DFT results

Calculations on interstitial B paired with Co substituting for Cu in Cu (copper) (space group Fm$\bar{3}$m, #225) (108-site supercell, pair separation 1.83 Å, 4 common host neighbors, B coordinated by 5 Cu) with r2SCAN yield a shortest B-Cu distance of 1.95 Å.